Computed values

r2SCAN gives LiCe₄S₅ (space group #87) a magnetisation of 0.23 T and a spin polarisation at Fermi level of 33 %.